SiO2 (amorphous), reaction Si-O + H2O → Si-OH + H-O of one molecule with one Si-O bond, at one 1.63 Å bond picked as typical, with the attacked Si bonded to 4 O, and the leaving O to 2 Si at an angle of 126° to the bond by r2SCAN+rVV10 (remark: barely checked against measurements; a learned potential made the glass; probably about 0.2 eV too low, to judge by coupled cluster on molecules) -> energy of the activated complex relative to the free gas and the bare glass 1.32 eV, activation energy E_a from the lowest-energy pre-reaction state at the bond 1.83 eV
clean tungsten (110) surface, reaction Hf(NEtMe)4 → Hf(NEtMe)3* + NEtMe* (Hf(NEtMe)4 = tetrakis(ethylmethylamido)hafnium) at a full inhibitor layer of acetylacetone (enol) (bound by Hacac → C5H7O2* + ½ H2; 2.7 per nm²), 1.48 nm² cell by optB88-vdW//r2SCAN+rVV10 (remark: not checked against measurements; from a constrained structure, not a true saddle) -> transition-state energy referenced to the reactants at infinite separation 5.28 eV, ΔE‡ (from the adsorbed state) 6.37 eV, shift of the transition-state energy by the inhibitor, inhibited less uninhibited surface, each at its best site 7.96 eV
a-Al2O3 with a surface OH coverage of 7.2 per nm², reaction [CHO2]* + Mo(CO)6 → [CHO2]Mo(CO)5* + CO at a full inhibitor layer of HCOOH (bound by HCOOH + OH* → CHO2* + H2O; 4.5 per nm²), 1.11 nm² cell by r2SCAN+rVV10 (remark: not checked against measurements; one patch of a glass that a learned potential made; the slab has a lower form) -> transition-state energy referenced to the reactants at infinite separation 0.74 eV, ΔE‡ (from the adsorbed state) 1.33 eV, ΔE_r for forming the adsorbed products from the non-interacting reactants 0.19 eV, reaction energy from the separated reactants to the separated products 0.30 eV
bare Ru(0001), reaction Hf(OtBu)4 → C16H35HfO4* + H* (by C-H scission; Hf(OtBu)4 = tetrakis(tert-butoxo)hafnium) at a full inhibitor layer of acetic acid (bound by AcOH → C2H3O2* + ½ H2; 7.6 per nm²), 1.57 nm² cell by r2SCAN+rVV10 (remark: not checked against measurements; from a constrained structure, not a true saddle; the inhibitors move aside, over an unknown barrier) -> transition-state energy referenced to the reactants at infinite separation 3.86 eV, ΔE‡ (from the adsorbed state) 4.61 eV, shift of the transition-state energy by the inhibitor, inhibited less uninhibited surface, each at its best site 6.18 eV